Crystal; Symmetry; Case; Theory; Result
hexagonal lanthanum oxysulphide; -; +1.5% biaxial strain in (0001), no Poisson relaxation; MACE-MPA-0 (machine-learned potential); softest optical mode frequency at q = 0 (negative if unstable) 82.72 cm-1
CoAgAl; I4mm; -; PBEsol; softest optical mode frequency at q = 0 (negative if unstable) 139.1 cm-1
La2Ni8ZnGa; P-6m2; -; MACE-MPA-0 (machine-learned potential); softest optical mode frequency at q = 0 (negative if unstable) 54.13 cm-1
Sc2CuGa8; P4/mmm; -; PET-OMat-S (machine-learned potential); softest optical mode frequency at q = 0 (negative if unstable) 64.88 cm-1
In4Ga3AlN8; Pm; -; PET-OMat-S+D3(BJ) (machine-learned potential); softest optical mode frequency at q = 0 (negative if unstable) 72.33 cm-1
ScGaO3; R32; with the lattice vectors of ScAlO3; SevenNet-l3i5 (machine-learned potential); softest optical mode frequency at q = 0 (negative if unstable) 182.0 cm-1
WMoS3Se; P3m1; +1.5% equibiaxial strain in (0001); PBE+D3(BJ); "softest optical mode frequency at q = 0 (negative if unstable) 29.79 cm-1; average ε_∞ 12.79; isotropically averaged refractive index n(λ → ∞) 3.577"
Sr2TiSnO6; P4/mmm; under 9 GPa pressure; PET-OMAD-S (machine-learned potential); softest optical mode frequency at q = 0 (negative if unstable) -133.8 cm-1
FeCoPtNi; Pmmm; -; PW91; softest optical mode frequency at q = 0 (negative if unstable) 116.5 cm-1
AgCu2Sb; F-43m; under 2 GPa pressure; PET-MAD-S 1.6 (machine-learned potential); softest optical mode frequency at q = 0 (negative if unstable) 55.00 cm-1
Na2KSe3; Amm2; -; SevenNet-l3i5 (machine-learned potential); softest optical mode frequency at q = 0 (negative if unstable) 36.61 cm-1
Sn4PbGe3; P3m1; -; SevenNet-l3i5 (machine-learned potential); softest optical mode frequency at q = 0 (negative if unstable) 22.09 cm-1
B2AlP2As; P3m1; -; PBE; "softest optical mode frequency at q = 0 (negative if unstable) 102.7 cm-1; average ε_∞ 10.15"
BiRuFe2O6; R3; -; MACE-MPA-0 (machine-learned potential); softest optical mode frequency at q = 0 (negative if unstable) 101.2 cm-1
ZrSiS (zirconium silicon sulfide); P4/nmm; +2.4% biaxial strain in (001), no Poisson relaxation; MACE-MPA-0+D3(BJ) (machine-learned potential); softest optical mode frequency at q = 0 (negative if unstable) 136.9 cm-1
Cu2InScO4; P-3m1; -; SevenNet-l3i5 (machine-learned potential); softest optical mode frequency at q = 0 (negative if unstable) 45.09 cm-1